amorphous TiO2 with 4.1 OH per nm², reaction C5H7O2* + H2 → Hacac + H* at a full inhibitor layer of acetylacetone (enol) (bound by Hacac + OH* → C5H7O2* + H2O; 2.0 per nm²), 1.46 nm² cell / optB88-vdW//r2SCAN+rVV10 (remark: r2SCAN+rVV10 missed its lab check on layers' densities and losses; one patch of a glass that a learned potential made) / surface reaction barrier starting from the adsorbed state: 1.65 eV / apparent activation energy relative to the separated reactants: 1.48 eV / energy change of reaction from isolated reactants to adsorbed products: 1.47 eV / reaction energy to the fully separated products, referenced to the separated reactants: 2.37 eV / desorption energy of the gaseous by-product: 0.90 eV
otherwise clean silicon (001)-(2×1) surface whose top atomic layer is germanium, reaction SiH2* → SiH* + H* (decomposition of an adsorbed fragment; the group's H moves to a surface Ge atom that is bonded to its site) bridging neighbouring atoms of two dimers in one row (Ge and Ge), 2.36 nm² simulation cell / r2SCAN+rVV10 (remark: this method missed its lab check on barriers; the reference surface relaxed to a lower form) / activation barrier: 1.21 eV / reverse activation energy: 0.82 eV
AlN(0001), with NH2 on three in four of the top Al atoms and NH3 on the rest, reaction N-H* + Ru(EtCp)2 → N-Ru(EtCp)* + EtCpH (Ru(EtCp)2 = bis(ethylcyclopentadienyl)ruthenium), 1.00 nm² cell / optB88-vdW//r2SCAN+rVV10 (remark: r2SCAN+rVV10 missed its lab check on barriers; a lower path may exist; crowded by its periodic images; the polar slab has an unscreened field) / surface reaction barrier starting from the adsorbed state: 3.41 eV
Si(111), with one H on each top Si atom, etch step (*Si)3SiH + H2(g) → (*Si)2SiH2 + *SiH (H2 breaking the Si-Si back bond), 1.15 nm² cell / r2SCAN+rVV10 (remark: this method missed its lab check on barriers) / E(TS) − E(adsorbed state): 2.76 eV / ETS relative to the separated reactants: 2.75 eV / reverse activation energy: 1.90 eV
otherwise H-terminated 4H-SiC(11-20), reaction BH2* → BH* + H* (decomposition of an adsorbed fragment; the group's H moves to a surface C atom that is bonded to its site) at two bonded surface atoms (Si-BH2 and bare C), 1.07 nm² simulation cell / RPBE//r2SCAN+rVV10 (remark: r2SCAN+rVV10 missed its lab check on barriers; other bonds change too; the surface rearranged as it relaxed) / energy barrier measured from the start of the path: 1.84 eV / reverse activation energy: 0.97 eV
hydroxylated α-Al2O3(0001), with 15.3 bridging OH per nm², reaction O-H* + O-BCl2* → (O)2BCl* + HCl (later ligand exchange; following O-H* + BCl3 → O-BCl2* + HCl; the grafted B is bonded to one O of the surface), 1.37 nm² cell / HSE06-D3(BJ)//r2SCAN+rVV10 (remark: r2SCAN+rVV10 missed its lab check on barriers) / activation barrier: 0.45 eV / reverse activation energy from the adsorbed products: 0.88 eV / overall kinetic barrier for reaction and desorption (largest cumulative climb between any state and a later one): 0.63 eV
hydroxylated monoclinic HfO2(-111), with 2.3 terminal OH and 2.3 bridging OH per nm², reaction O-H* + Si2Cl6 → O-Si(SiCl3)Cl2* + HCl (first ligand exchange; SiCl3 = trichlorosilyl), 1.31 nm² cell / rev-vdW-DF2//r2SCAN+rVV10 (remark: r2SCAN+rVV10 missed its lab check on barriers; a higher saddle may lie on the way; the saddle may be that of another motion) / energy barrier measured from an intermediate: 0.75 eV / TS energy vs. separated reactants: -1.01 eV / backward barrier from an intermediate: 1.40 eV / overall kinetic barrier for reaction and desorption (largest cumulative climb between any state and a later one): 1.17 eV
clean GaAs(001)-β2(2×4), reaction GaCl3(g) → GaCl2* + Cl* (dissociative adsorption; GaCl2 goes to the Ga atom and Cl to the As atom) at a threefold atom at the trench's edge and the dimer atom that it bears (bare Ga and bare As), 2.55 nm² cell / rev-vdW-DF2//r2SCAN+rVV10 (remark: r2SCAN+rVV10 missed its lab check on barriers; one fragment hasn't reached its own site) / barrier height referenced to the adsorbed state: 1.49 eV / TS energy vs. separated reactants: 0.08 eV
SiOCH model surface of methylated a-SiO2 (2.8 Si-CH3/nm², 1.4 OH/nm²), reaction OH* + aniline → NHPh* + H2O, 1.45 nm² periodic slab model / optB88-vdW//r2SCAN+rVV10 (remark: r2SCAN+rVV10 missed its lab check on barriers; one patch of a glass that a learned potential made; the slab may have a lower form) / surface reaction barrier starting from the adsorbed state: 1.80 eV / apparent activation energy relative to the separated reactants: 0.67 eV
H/Ge(111), reaction Si3H8(g) + H* → SiH3* + Si2H6(g) (exchange with a surface group; the two bonds swap partners) at a surface Ge atom, 1.25 nm² simulation cell / r2SCAN+rVV10 (remark: not checked against measurements) / barrier height referenced to the adsorbed state: 2.08 eV / TS energy vs. separated reactants: 1.79 eV / reverse activation energy from the adsorbed products: 2.35 eV / overall kinetic barrier for reaction and desorption (largest cumulative climb between any state and a later one): 2.08 eV
otherwise clean GaN(11-20) surface, reaction NH3(g) + H* → NH2* + H2(g) (exchange with a surface group; the molecule's H atom bonds to the surface group's H atom, and the rest of the molecule stays on the surface) at a surface Ga atom, 1.14 nm² simulation cell / RPBE//r2SCAN+rVV10 (remark: not checked against measurements; a higher saddle may lie on the way; the barrier may be largely the molecule's release from another site; the saddle covers only a later part of the step) / barrier height referenced to the adsorbed state: 1.58 eV / TS energy vs. separated reactants: 0.36 eV / reverse activation energy from the adsorbed products: 0.06 eV / overall kinetic barrier for reaction and desorption (largest cumulative climb between any state and a later one): 1.58 eV
amorphous Si3N4 with 4.3×10¹⁴ cm⁻² NH2 and 4.3×10¹⁴ cm⁻² NH, reaction C5HF6O2* + H2O → Hhfac + OH* at a full inhibitor layer of hexafluoroacetylacetone (enol) (bound by Hhfac + NH2* → C5HO2F6* + NH3; 1.7 per nm²), 1.16 nm² periodic slab model / ωB97M-V//r2SCAN+rVV10 (remark: r2SCAN+rVV10 missed its lab check on layers' densities and losses; its edge-sharing tetrahedra may be unusually reactive; one patch of a glass that a learned potential made; the slab has a lower form) / surface reaction barrier starting from the adsorbed state: 1.29 eV / apparent activation energy relative to the separated reactants: 0.97 eV / energy change of reaction from isolated reactants to adsorbed products: -0.57 eV / reaction energy to the fully separated products, referenced to the separated reactants: 0.40 eV / desorption energy of the gaseous by-product: 0.97 eV
amorphous LaAlO3, reaction La-O + H2O → La-OH + H-O of one molecule with one La-O bond, at one 2.5 Å bond picked as typical, with the attacked La bonded to 8 O, and the leaving O to 1 Al and 3 La at angles of 92°, 98° and 104° to the bond / PBE0-D3(BJ) on r2SCAN+rVV10 geometries (remark: barely checked against measurements; a learned potential made the glass; other bonds change too; probably about 0.2 eV too low, to judge by coupled cluster on molecules; the search is unsure in glasses with a metal; includes the molecule's move from another atom, where it may react more easily; the attacked bond doesn't fully break; a higher saddle may lie on the way) / E_act with respect to the molecule's most favorable state next to the bond: 0.97 eV
H-passivated Si0.75Ge0.25(001)-(2×1) strained to the Si lattice constant (−1.0%), reaction SiH4(g) + H* → SiH3* + H2(g) (exchange with a surface group; the molecule's Si atom gives one of its own H atoms to the leaving group, and takes the surface's) at a surface Si atom, 2.36 nm² simulation cell / ωB97M-V//r2SCAN+rVV10 (remark: not checked against measurements; one random arrangement of the alloy) / barrier height referenced to the adsorbed state: 2.50 eV / TS energy vs. separated reactants: 2.23 eV / reverse activation energy from the adsorbed products: 2.36 eV / overall kinetic barrier for reaction and desorption (largest cumulative climb between any state and a later one): 2.50 eV
clean (-111)-oriented slab of monoclinic ZrO2, etch step CF4(g) → CF3 (on 1 O) + F (on 1 Zr) (CF4 breaking its C-F bond), in-plane supercell area: 1.33 nm2 / HSE06-D3(BJ)//r2SCAN+rVV10 (remark: not checked against measurements) / E(TS) − E(adsorbed state): 2.32 eV / ETS relative to the separated reactants: 2.04 eV / reverse activation energy: 4.11 eV / largest cumulative energy rise between any state and a later one on the reaction pathway: 2.32 eV
otherwise clean Si(001)-2×1, with one As atom as the first atom's partner in its dimer, reaction Cl* + H* → HCl(g) (recombinative desorption) at neighbouring atoms of two dimers in one row (Si-Cl and Si-H), 2.36 nm² cell / rev-vdW-DF2//r2SCAN+rVV10 (remark: r2SCAN+rVV10 missed its lab check on barriers; the saddle may be that of another motion) / activation barrier: 2.76 eV
amorphous Ta2O5 with 4.7 OH per nm², carrying the product of O-H* + Ru(EtCp)2 → O-Ru(EtCp)* + EtCpH, reaction Ru(EtCp)* + H2 → RuH(EtCp)* + H* (with that H on an atom that held the fragment), 1.27 nm² cell / ωB97M-V//r2SCAN+rVV10 (remark: not checked against measurements; one patch of a glass that a learned potential made; the adsorbed molecule has a nearly broken bond; the slab has a lower form) / surface reaction barrier starting from the adsorbed state: 1.42 eV
clean Mo(110) surface, reaction C5H7O2* + H2 → Hacac + H* at a full inhibitor layer of acetylacetone (enol) (bound by Hacac → C5H7O2* + ½ H2; 3.3 per nm²), 1.54 nm² periodic slab model / optB88-vdW//r2SCAN+rVV10 (remark: r2SCAN+rVV10 missed its lab check on layers' densities and losses) / surface reaction barrier starting from the adsorbed state: 0.86 eV / apparent activation energy relative to the separated reactants: 0.78 eV / energy change of reaction from isolated reactants to adsorbed products: 0.49 eV / reaction energy to the fully separated products, referenced to the separated reactants: 1.21 eV / desorption energy of the gaseous by-product: 0.72 eV
clean Co(0001) surface, reaction BuSH → SBu* + H* (by S-H scission; BuSH = butanethiol), 0.84 nm² periodic slab model / rev-vdW-DF2//r2SCAN+rVV10 (remark: r2SCAN+rVV10 missed its lab check on barriers) / surface reaction barrier starting from the adsorbed state: 0.24 eV / apparent activation energy relative to the separated reactants: -1.16 eV
H-covered In0.5Ga0.5P(001)-2×2, reaction In(CH3)3(g) + H* → In(CH3)2* + CH4(g) (exchange with a surface group; the molecule's C atom bonds to the surface group's H atom, and the rest of the molecule stays on the surface) at a surface P atom, one H per dimer, 1.28 nm² cell / rev-vdW-DF2//r2SCAN+rVV10 (remark: not checked against measurements; one random arrangement of the alloy) / barrier height referenced to the adsorbed state: 0.77 eV / TS energy vs. separated reactants: -0.12 eV / reverse activation energy from the adsorbed products: 1.29 eV / overall kinetic barrier for reaction and desorption (largest cumulative climb between any state and a later one): 0.77 eV
bare Pt(111), reaction Hf(OtBu)4 → C16H35HfO4* + H* (by C-H scission; Hf(OtBu)4 = tetrakis(tert-butoxo)hafnium), 1.67 nm² cell / rev-vdW-DF2//r2SCAN+rVV10 (remark: r2SCAN+rVV10 missed its lab check on barriers; its electronic state is in doubt) / surface reaction barrier starting from the adsorbed state: 0.72 eV / apparent activation energy relative to the separated reactants: -1.22 eV
bare RuO2(110) surface, etch step Cl2(g) → 2 Cl (each on 1 Ru) (Cl2 breaking its Cl-Cl bond), in-plane supercell area: 1.18 nm2 / r2SCAN+rVV10 (remark: not checked against measurements; no saddle was found; r2SCAN+rVV10's magnetism here may be an artefact) / energy barrier from the start of the reaction path: 0.00 eV
(110) MgF2 surface, ligand transfer F* + BCl3 → Cl* + BFCl2, which hands Cl to a top Mg atom (originally bonded to 5 F), in-plane supercell area: 1.58 nm2 / HSE06-D3(BJ)//r2SCAN+rVV10 (remark: r2SCAN+rVV10 missed its lab check on barriers; no saddle was found; the ligand ends on another atom) / E(TS) − E(adsorbed state): 0.56 eV
hydroxylated hexagonal La2O3(0001) (10.0 OH nm⁻²), reaction O-H* + O-Hf(NMe2)3* → (O)2Hf(NMe2)2* + HNMe2 (later ligand exchange; following O-H* + Hf(NMe2)4 → O-Hf(NMe2)3* + HNMe2; the grafted Hf is bonded to one O and two OH of the surface), 1.20 nm² simulation cell / r2SCAN+rVV10 (remark: this method missed its lab check on barriers) / activation barrier: 0.27 eV / reverse activation energy from the adsorbed products: 0.74 eV / overall kinetic barrier for reaction and desorption (largest cumulative climb between any state and a later one): 0.73 eV